DFT results

Task: estimate the r2SCAN ΔSCF on r2SCAN+rVV10 geometries result for a C atom (bonded to 3 H and O) of intact adsorbed Hf(MeCp)2Me(OMe) on dried a-SiO2 slab with a free OH coverage of 1.4 nm⁻² and strained Si exposed at the surface (0.69 nm⁻² coverage) (remark: its lab check passed, but had no case like this; one small patch, and a learned potential made the glass; the surface is metastable, as it has a lower form).
Answer: C 1s XPS binding energy referred to the vacuum level of the surface before adsorption and calibrated to a single measured peak 291.92 eV